Simulation summary

rhombohedral Co₄ZnGa₃ (R-3m, rhombohedral), (11-20) surface, 8.0 Å film by HISS (remark: doubtful: the cells may be in different spin or electronic states, so their differences needn't come from the stated change) -> work function 4.66 eV
ThCr2Si2-type SrRh₂As₂, (100) surface, 6.0 Å film by HSE -> work function 4.16 eV
monoclinic La₄GaSb (C2/c, monoclinic), (100) surface, 12.3 Å film by BLYP -> work function 1.63 eV
TiSi (Cmmm), (100) surface, 12.6 Å film by r2SCAN+rVV10 -> work function 3.91 eV